AlB2-type NbB2 (P6/mmm) by DFT (PBE) -> average DOS within approximately ±0.2 eV of the Fermi level 0.341 states/eV per atom, Fermi-surface average of vF 8.166 10⁵ m/s
In3GaN4 (Pm-3m) by r2SCAN meta-GGA (remark: doubtful) -> average DOS within approximately ±0.2 eV of the Fermi level 0.063 states/eV per atom